Computed values

crystal	space group	theory	near-Fermi-level density of states (DOS, window half-width ≈ 0.4 eV) [states/eV per atom]
CdSn2Te3	Fmmm, #69	OFR2	0.220